Calculated properties

La2B8O15 in P2/c, No. 13 | DFT (r2SCAN) | shear modulus of elasticity: 124 GPa | Young's modulus: 304 GPa
NaCaYWO6 in P2_1, No. 4 | hybrid DFT (HSE06) | theoretical E_gap: 5.03 eV
Hf2Al4C5 in R-3m | DFT (r2SCAN) | incompressibility: 198 GPa
LiFeP in P4/nmm, No. 129 | r2SCAN+rVV10 | V/N: 13.8 Å³ per atom
Cu3TaSe3S in R3m | DFT (r2SCAN) | incompressibility: 39 GPa
Cu2CdSiTe2S2 in C2, No. 5, temperature: 300, mass of: S, mass: 127.6 | Boltzmann equation in r2SCAN, with S's mass set to 127.6 | wave-like tunneling fraction of the lattice thermal conductivity at 300 K from the Boltzmann transport equation in r2SCAN with the mass of one element altered: 2.87 % | Γ_4ph/Γ_total of heat-carrying phonons at 300 K (r2SCAN, BTE, mass of one element changed): 13.4 % | mean free path Λ50 at which the normalized cumulative κ_lat reaches 0.5 (r²SCAN BTE, one element's mass modified, T = 300 K): 92.9 nm | κph,a (300 K, r2SCAN BTE, modified mass for one atomic species): 3.17 W/m-K | κL along b at 300 K (r2SCAN, phonon BTE, modified mass for one element): 3.48 W/m-K | c-axis lattice thermal conductivity at 300 K from the Boltzmann transport equation in r2SCAN with the atomic mass of one element altered: 3.72 W/m-K
Na3BP2 in P2_1/c, No. 14, temperature: 600, bands: hse06, doping: 19 | Boltzmann transport with scattering in proportion to the density of states (r2SCAN's bands fitted to HSE06's, with spin-orbit coupling) | Seebeck coefficient at 600 K and an electron concentration of 10¹⁹ cm⁻³ (scattering rate proportional to the DOS): -356 μV/K | Seebeck coefficient at 600 K and a hole concentration of 10¹⁹ cm⁻³ (scattering rate proportional to the DOS): 376 μV/K
Bi2Te2Se in R-3m, No. 166, temperature: 600, bands: hse06, carriers: holes, doping: 19 | phonons at Γ and the response to a field (r2SCAN+rVV10) | low-frequency dielectric constant used as input to AMSET: 60.2 | effective polar phonon energy: 18 meV
Zr6ZnBi2 in P-62m, No. 189 | DFT-PBEsol | logarithmic average phonon frequency ω_log with spin-orbit coupling: 14.3 meV | λep⟨(ħω)²⟩ including spin–orbit effects: 60 meV²
BaAg2SiSe4 in I-42m, No. 121 | r2SCAN+rVV10 | V/N: 25.7 Å³ per atom
ZnZrNb2O8 in P2, No. 3 | r2SCAN+rVV10 | V/N: 11.5 Å³ per atom
wolframite nickel tungstate | r2SCAN+U, with HSE06's ε∞ | maximum phonon frequency ω_max at Γ (with NAC): 902 cm-1 | maximum principal refractive index n_max: 2.30
Ba4Hf3O10 in I4/mmm, No. 139 | r2SCAN+rVV10 | enthalpy of formation: -3.63 eV/atom
YSc2Te4 in C2/m | r2SCAN+rVV10 | mass per unit volume: 5.38 g/cm^3 | energy relative to competing phases: 27 meV atom⁻¹ | atomization energy per atom: 4.76 eV/atom | electronic density of states at the Fermi level N(EF): 0.51 per eV per atom
Ag2MgSiSe3S in Cm, No. 8 | DFT (r2SCAN) | incompressibility: 56 GPa
Tl5Sb10As3S22 in P1, No. 1 | r2SCAN+rVV10 | incompressibility: 24 GPa
Pb2Bi2O2S3 in C2/m, temperature: 900, bands: hse06, doping: 19 | Boltzmann transport at a constant relaxation time (r2SCAN's bands fitted to HSE06's, with spin-orbit coupling) | S (ne = 10¹⁹ cm⁻³, T = 900 K, constant τ): -420 μV/K | electron conductivity effective mass at 900 K and a carrier concentration of 10¹⁹ cm⁻³: 0.46 m_0 | Nv*K* for 10¹⁹ electrons/cm³ at T = 900 K: 2.6 | (S²σ)_max for electron doping (CRTA, τ = 10 fs, T = 900 K): 39.1 μW/(cm K²) | n-type PF_max (best axis, 900 K, τ = 10 fs): 80.9 μW/(cm K²) | n-type power factor anisotropy at 900 K (best-axis peak over worst-axis value at the same doping): 5.0
alpha-BaHf(PO4)2 | hybrid DFT (HSE06) | enthalpy of formation: -3.00 eV/atom
ScGaO3 in C2/m | DFT (r2SCAN) | Debye average elastic wave velocity (vm): 4.34 km/s | maximum sound velocity over all directions: 8.45 km/s | minimum acoustic velocity v_min over all propagation directions: 3.14 km/s | characteristic acoustic impedance of the polycrystalline material: 34.2 MRayl | Cahill's glass limit of the phonon thermal conductivity at 300 K: 1.29 W/m-K
Ag2BeGeO4 in I-4, No. 82 | hybrid DFT (HSE06) (remark: without LO-TO splitting) | highest-frequency Γ mode without LO–TO splitting: 817 cm-1
Mg3In2S6 in C2/m | hybrid DFT (HSE06) | theoretical E_gap: 2.28 eV
In5SnSb3Te in P1, No. 1 | DFT (r2SCAN) | phonon mean free path at 50% cumulative lattice thermal conductivity at 300 K (BTE, r2SCAN): 155.8 nm | Γ_4ph/Γ_total of heat-carrying phonons at 300 K (r2SCAN, BTE): 16.4 % | lattice thermal conductivity enhancement on isotopic purification at 300 K (r2SCAN): 0.52 %
wurtzite-kesterite Ag2ZnSiS4 | strained cells' stresses (r2SCAN) | AMSET input longitudinal modulus: 94 GPa
HfSBr in R3m, No. 160 | DFT (LDA) | V/N: 21.7 Å³ per atom
Ta4Nb4Ru in R3, No. 146, (41-53) surface | r2SCAN+rVV10 | surface energy: 3.13 J/m2
TiMo6Ru in P4/mmm, No. 123 | DFT (r2SCAN) (remark: the magnetic order is undecided) | net spin moment: 0.14 Bohr magnetons per atom
Sc11Nb3O24 in P1, No. 1 | hybrid DFT (HSE06) | static k value: 29.6
La3Sc5O12 in Ia-3d, No. 230 | HSE06+D3 | theoretical smallest direct gap: 5.22 eV | theoretical band gap with SOC: 5.21 eV | mass per unit volume: 5.01 g/cm^3 | energy relative to competing phases: 101 meV atom⁻¹
Y3Co4 in C2/m, No. 12 | DFT (r2SCAN) | shear modulus of elasticity: 24 GPa | Young's modulus: 65 GPa
K5Bi2Sb2 in C2/m, No. 12, wavelength: 633, thickness: 10 | r2SCAN, for the best-conducting or the mean polarisation | ħω_p of the lowest plasmon (most conductive polarisation or polarisation average): 0.88 eV | threshold energy for interband transitions to give ε″ = 1 (most conductive or averaged polarisation): 0.37 eV
RbAs in P2_12_12_1, No. 19 | DFT (r2SCAN) | enthalpy of formation: -0.57 eV/atom
AgMg2InTe4 in I-42m, temperature: 300 | Boltzmann equation in the hybrid HSE06 | HSE06-BTE ⟨κl⟩ at 300 K: 3.26 W/m-K | HSE06 Boltzmann-transport lattice thermal conductivity κl along the poorest-conducting direction at 300 K: 3.22 W/m-K | lattice thermal conductivity anisotropy ratio κ_max/κ_min at 300 K (BTE, HSE06): 1.02 | average fractional linewidth Γ/ω at T = 300 K from the HSE06 phonon BTE: 1.46 %